First-principles data

| Compound | Space group | Functional | Result |
|---|---|---|---|
| (1 0 0)-oriented Cu2GeTe2Se surface | Imm2 | r2SCAN+rVV10 | electron work function 5.20 eV |
| CdAg2GeTe2S2 | C2 | HSE | calculated band gap E_g 1.11 eV |